DFT results

With HSE06, we obtain for Cd7S2Te5 (R3m) a computed electronic band gap of 0.97 eV.
Calculations on Cd$_{3}$Zn$_{3}$Te$_{5}$Se (Cm) with r2SCAN+rVV10 yield a formation enthalpy of -0.43 eV per atom.
With r2SCAN, we obtain for Na$_{2}$Sn$_{2}$O$_{5}$ (C2/m) (remark: without LO-TO splitting) a highest-frequency Γ mode without LO–TO splitting of 838 cm-1.
Calculations on CaCu2SiS2Se2 (Fmm2) with B3PW91 yield a computed minimum direct energy gap of 3.082 eV.
With rev-vdW-DF2, we obtain for rhodium monophosphide (Pnma) an atomic volume of 14.3 Å³ per atom.
Calculations on Rb$_{3}$KI$_{4}$ (Cmmm) (-3% (001) biaxial strain, out-of-plane dimension fixed) with r2SCANh yield a computed electronic band gap of 5.11 eV.
Calculations on TlLaF$_{4}$ (P4/mmm) with PBEsol yield a lowest q = 0 optical phonon frequency ν$_{opt}$ (minus sign if imaginary) of 54.03 cm-1, a κ$_{l}$,avg (300 K) of 1.772 W m⁻¹ K⁻¹, a κ$_{L}$ perpendicular to c at 300 K of 2.060 W m⁻¹ K⁻¹, a κ$_{L}$,c(300 K) of 1.198 W m⁻¹ K⁻¹ and a mean phonon thermal conductivity κ$_{ph}$ at 300 K, excluding phonon-isotope scattering of 1.772 W m⁻¹ K⁻¹.
With PBEsol+DMFT, we obtain for Mn3Pb (P4mm) a computed electronic band gap of 0.00 eV.